| crystal | theory | result |
|---|---|---|
| cubic LaAlO3 (100)/Bi2SiO5 (100) | r²SCAN+rVV10 with HSE06 band edges | valence band offset of LaAlO3 with respect to Bi2SiO5 -0.0936 eV; conduction band offset of LaAlO3 with respect to Bi2SiO5 1.04 eV |
| RuSb2 (010)/SnO2 (101), lattice match 3 | r²SCAN+rVV10 with HSE06 band edges | valence band offset of RuSb2 with respect to SnO2 1.90 eV; conduction band offset of RuSb2 with respect to SnO2 -0.428 eV |
| Ni3P (110)/FeSi (110) | r²SCAN+rVV10 | minimum distance across the interface d_min 2.20 Å; dipole potential step across the interface -0.405 eV |
| Al (111)/MgCu2 (111) | r²SCAN+rVV10 | work of separation W_sep 3.39 J/m^2; minimum distance across the interface d_min 2.50 Å; contact potential difference -0.388 eV |